Calculations on Pd<sub>2</sub>CuIn (P4/mmm, No. 123) with DFT-PBEsol yield a N(E) within ~0.2 eV of E<sub>F</sub> of 0.221 states/eV per atom, a Fermi-surface average of v<sub>F</sub> of 6.492 10⁵ m/s, an intraband plasma frequency ω<sub>p</sub> (isotropic average) of 4.943 eV, a free-carrier plasma energy in the ab plane of 4.331 eV, a c-axis unscreened plasma energy of 5.982 eV and a direction-averaged resistivity scaling figure of merit (ρ<sub>0λ</sub>) of 17.47 10⁻¹⁶ Ω m². Calculations on BaAgCl<sub>6</sub> (R-3m, No. 166) with DFT-PBEsol yield a N(E) within ~0.2 eV of E<sub>F</sub> of 0.334 states/eV per atom, a Voigt–Reuss–Hill shear modulus of 8.53 GPa, a polycrystalline Young's modulus (Hill) of 23.30 GPa, an elastic modulus C<sub>11</sub> of 35.41 GPa, an elastic modulus C<sub>12</sub> of 16.78 GPa and an elastic modulus C<sub>13</sub> of 26.49 GPa. With optB88-vdW, we obtain for ScWV<sub>4</sub> (F-43m, No. 216) (remark: doubtful: the average over energy may be far from the value at the Fermi level itself, and can even change the other way) a N(E) within ~0.2 eV of E<sub>F</sub> of 1.856 states/eV per atom. With WC, we obtain for TiZrSi<sub>2</sub> (C2/m, No. 12) a N(E) within ~0.2 eV of E<sub>F</sub> of 0.557 states/eV per atom and a Fermi-surface average of v<sub>F</sub> of 4.186 10⁵ m/s. With DFT-PBEsol, we obtain for B2 PdIn ((111) plane strained biaxially by +2%) a N(E) within ~0.2 eV of E<sub>F</sub> of 0.365 states/eV per atom, a Fermi-surface average of v<sub>F</sub> of 9.683 10⁵ m/s, an elastic strain energy of 8.139 meV per atom and a mean biaxial stress (tension positive) of 4.086 GPa. With DFT (LDA), we obtain for 1T-TiS2 (P-3m1) a N(E) within ~0.2 eV of E<sub>F</sub> of 0.185 states/eV per atom and a Fermi-surface average of v<sub>F</sub> of 2.844 10⁵ m/s. With DFT-HSE06, we obtain for MgScInSi (Pmmm, No. 47) (in the MgScInAl lattice) a N(E) within ~0.2 eV of E<sub>F</sub> of 0.381 states/eV per atom and a Fermi-surface average of v<sub>F</sub> of 7.011 10⁵ m/s. With DFT-PBEsol, we obtain for AgAu<sub>2</sub>Al (P6<sub>3</sub>/mmc, No. 194) a N(E) within ~0.2 eV of E<sub>F</sub> of 0.334 states/eV per atom, a Voigt–Reuss–Hill shear modulus of 33.85 GPa, a polycrystalline Young's modulus (Hill) of 93.45 GPa, an elastic modulus C<sub>11</sub> of 178.2 GPa, an elastic modulus C<sub>12</sub> of 120.3 GPa and an elastic modulus C<sub>13</sub> of 102.0 GPa.